Computed values

Compound & Space group & Functional & Result \\
\hline
cubic La3PbC & Pm-3m & r2SCAN & closest La–C contact distance 2.62 Å; closest La–Pb contact distance 3.70 Å \\
monoclinic Ba2ZnO3 & C2/c & r2SCAN & electron DOS mass mde 0.39 mₑ; Nc at 300 K 6e+18 cm^-3; splitting between the lowest and second-lowest conduction bands 0.48 eV; effective mass (holes) 3.3 mₑ; m*_DOS,h 6.9 mₑ; VB effective density of states at 300 K 4.5e+20 cm^-3 \\
hexagonal Ca3Ga2Al3 & P6_3/mmc & r2SCAN & L* (CIELAB colour) 81; a* coordinate in CIELAB color space -5; b* (CIELAB color) 2; CIELAB chroma C* 5 \\
rhombohedral PdPtAgB & R3m & r2SCAN & hyperbolic spectral bandwidth Δ(ħω) 0.00 eV; mean ε2 over 800–2500 nm (interband only, no Drude term) 26 \\
tetragonal RaMg2OsH8 & P4_2/mmc & r2SCAN & mean atomic volume 11.5 Å^3/atom \\
hexagonal Ta2Ni3Al & P6_3/mmc & r2SCAN & Re εr at 633 nm wavelength 0.53; imaginary part of the relative permittivity at 633 nm 25 \\
tetragonal LaNiRhSnP & P4/nmm & r2SCAN & L* (CIELAB colour) 75; a* coordinate in CIELAB color space -1; b* (CIELAB color) 7; CIELAB chroma C* 7 \\
cubic Y12Ni6Te & Im-3 & r2SCAN & Re εr at 633 nm wavelength 2.2; imaginary part of the relative permittivity at 633 nm 17 \\